Calculated properties

* Mn2CoIrPt4 (P4/mmm), 2 + 2 superlattice: PET-OMat-S (machine-learned potential) (remark: not the ground state) formation enthalpy -0.25 eV per atom